DFT results

With HSE06 on r2SCAN geometries, we obtain for an O atom (bonded to 2 In and 1 Zn; to 1 In, 1 Ga and 1 Zn without the defect; 1.57 Å from the defect) at an O vacancy (charge +2; the missing O was bonded to 3 In and 1 Ga; nearest metals In at 1.7 Å, Ga at 2.5 Å, In at 2.5 Å, In at 2.6 Å and Zn at 3.0 Å) in low-density amorphous InGaZnO₄ (5.53 g/cm³) (remark: such values missed their lab check; a learned potential made the glass; includes a lasting rearrangement of the glass) a ¹⁷O quadrupolar coupling constant C_Q of 5.29 MHz.